Computed values

1. Al3 Mo2 Zn9 [#164], neutral antisite Zn on the Mo sublattice (Zn_Mo), supercell of 42 atoms: LDA (remark: doubtful: the average over energy may be far from the value at the Fermi level itself, and can even change the other way) density of states within about 0.4 eV of the Fermi energy 0.269 states/eV per atom
2. Mo1 Se8 Ta1 W2 [#8]: N12 density of states within about 0.4 eV of the Fermi energy 0.290 states/eV per atom
3. Ni2 Si2 Zr1 [#139]: BEEF-vdW density of states within about 0.4 eV of the Fermi energy 0.603 states/eV per atom
4. Ag1 Al8 Ti2 W1 [#99], Ge atom occupying an Al lattice site (Ge_Al) (next to 8 Al and 4 W), 1-in-16 replacement: r2SCAN (remark: doubtful: the cells may be in different spin or electronic states, so their differences needn't come from the stated change) density of states within about 0.4 eV of the Fermi energy 0.519 states/eV per atom
5. rock-salt ScS: optB88-vdW density of states within about 0.4 eV of the Fermi energy 0.573 states/eV per atom
6. SrB2NbO6 [R-3], neutral O vacancy, 30-atom cell: r2SCAN density of states within about 0.4 eV of the Fermi energy 0.363 states/eV per atom
7. Al1 Co6 Ta1 [#187], neutral antisite Ta on the Co sublattice (Ta_Co) (site 2 of 2), supercell of 24 atoms: PBEsol density of states within about 0.4 eV of the Fermi energy 1.203 states/eV per atom, total magnetic moment per cell 0.001 Bohr magnetons, highest spin moment of any atom 0.000 Bohr magnetons
8. NbSi7C8 [P-4m2], neutral Si vacancy (site 3 of 3), 64-atom cell: PBEsol density of states within about 0.4 eV of the Fermi energy 0.128 states/eV per atom